DFT results

1. Ba2Cu2Cd2S5(100) slab (No. 12), 6.6 Å thick film: HSE surface energy 0.47 J m⁻²
2. HfTaS2Se2 (P3m1), Te substituting for S (next to 3 Hf), 1 in 8: r²SCAN+D3(BJ) density of states within about 0.4 eV of the Fermi energy 0.342 states/eV per atom